First-principles data

Formula, Space group, Functional, Formation energy from the elements [eV atom⁻¹]
VTaN2, #44, DFT-r2SCAN, -1.32
Hf2TiC2N, #156, DFT-PBE, -1.24